Calculated properties

An Al atom (bonded to 3 C, and to O of the surface) of intact adsorbed Al2Me6 on hydroxylated α-Al2O3(0001), with 15.3 bridging OH per nm² (coverage 0.73 per nm²) was studied in r²SCAN on r²SCAN+rVV10 geometries (remark: partly dissociated, with a bond stretched by over 18%), where its ground-state q_Bader(Al) equals 2.33 e, its Q_Bader of Al (final state, incl. core-hole charge) equals 2.42 e and its Bader electron gain ΔN of the adsorbate in response to core ionization (overestimates the transferred charge) equals 0.16.